{"formula": "FeGa2Te4", "sg": "P-42m", "case": "-1.2% uniaxial strain along [001]", "xc": "HSE06", "remark": "not the ground state", "net magnetic moment μ [μB per atom]": 0.57}
{"formula": "ScZrF6", "sg": "Fm-3m", "xc": "MS0", "volume [Å³ per atom]": 17.7}
{"formula": "trigonal Br6VZr", "sg": "P-31m, No. 162", "case": "at 4.5 GPa", "xc": "HISS", "largest local spin magnetic moment μ_spin [μB]": 2.564}
{"formula": "orthorhombic Al4AuPd2", "sg": "Cmmm, No. 65", "xc": "rev-vdW-DF2", "calculated energy band gap [eV]": 0.00}